Computed values

Q: What does LAK give for Al4CdN4Te (R3m) (remark: doubtful: it includes the strain energy of another functional's geometry)?
A: The formation energy from the elements is -1.09 eV per atom.

Q: What does r2SCAN+rVV10 give for Pd2PtHf (P4/mmm)?
A: The cell volume per atom is 15.7 Å3/atom.

Task: estimate the r2SCAN+D3(BJ)-ATM result for Lu5N4 (R-3m).
Answer: formation energy from the elements -1.87 eV per atom

Task: estimate the HSE06 result for Rh2CuAl (I4/mmm) (on the lattice of Pt2CuAl).
Answer: N(E) within ~0.2 eV of EF 0.504 states/eV per atom and Fermi-surface average of vF 6.270 10⁵ m/s